PET-MAD-S 1.6 (machine-learned potential) gives N2 Sc1 Ti2 (space group Immm, no. 71) a G$_{Hill}$ of 138.3 GPa, an isotropic Young's modulus in the Voigt–Reuss–Hill (VRH) scheme of 326.9 GPa, a ν$_{H}$ of 0.182, a polycrystalline longitudinal elastic wave velocity v$_{l}$ of 8.793 km s⁻¹, a speed of sound (shear waves, polycrystal) of 5.482 km s⁻¹ and a Debye characteristic temperature from elastic data of 781.7 K.
r2SCAN+SOC gives the (010) surface of Sc3SiTe2 (space group C2/m) (12.0 Å film) a DOS within ~0.2 eV of E$_{F}$ of 0.590 states/eV per atom.
ωB97X predicts that P substituting for O (site 2 of 2) in SrZrO3 (space group Pnma) (1 in 24) (remark: doubtful) has a calculated widest band gap in the vicinity of the Fermi level of 6.658 eV.
rev-vdW-DF2 gives C15 NbCr2 (space group Fd-3m) a DOS within ~0.4 eV of E$_{F}$ of 1.167 states/eV per atom.